DFT results

## amorphous Si3N4 surface with 4.3 NH2 nm⁻² and 4.3 NH nm⁻², reaction [C2H3O2]* + Ti(NMe2)4 → NMe2* + [C2H3O2]Ti(NMe2)3 (Ti(NMe2)4 = tetrakis(dimethylamido)titanium) at a full inhibitor layer of acetic acid (bound by AcOH + NH2* → C2H3O2* + NH3; 4.3 per nm²), less one molecule per cell,, A = 1.16 nm² per cell
r²SCAN+rVV10 results
remark: one patch of a glass that a learned potential made; the slab has a lower form
Bader charge on the reacting Si atom in the transition state: 3.11 e
Bader charge on the reacting O atom in the transition state: -1.42 e
Bader charge on the reacting Ti atom in the transition state: 2.10 e
Bader charge on the reacting N atom in the transition state: -1.18 e